TPSS gives Cr2MoO9 (Cmmm) a calculated E<sub>g</sub> of 0.00 eV.

WC predicts that Hf<sub>4</sub>CN (No. 119) (biaxially strained by -2.25% in the (001) plane) has an electronic density of states near the Fermi level (within about 0.2 eV) of 0.365 states/eV per atom.

LDA gives PbRuO<sub>4</sub> (No. 65) (at a pressure of 8 GPa) an electronic density of states near the Fermi level (within about 0.4 eV) of 0.579 states/eV per atom and a largest single-site spin moment (m<sub>max</sub>) of 0.852 Bohr magnetons.

SevenNet-0 (machine-learned potential) predicts that Sr2ZrTiO6 (P4/mmm) has a lowest ω<sub>opt</sub>(Γ) (< 0 if imaginary) of -239.2 cm-1.

SevenNet-0 (machine-learned potential) gives Ba3NbTi2O9 (P4/mmm) a lowest ω<sub>opt</sub>(Γ) (< 0 if imaginary) of -208.6 cm-1.

SevenNet-0 (machine-learned potential) predicts that CsRbSc2Se4 (C2/m) has a volume per atom of 29.2 Å3/atom.

MACE-MPA-0+D3(BJ) (machine-learned potential) gives PbAl<sub>2</sub>HfO<sub>6</sub> (No. 123) a ΔH<sub>f</sub> of -2.72 eV per atom.

PBEsol predicts that RuCoAl<sub>2</sub> (No. 123) (at a pressure of 9 GPa) has a lowest ω<sub>opt</sub>(Γ) (< 0 if imaginary) of 196.8 cm-1.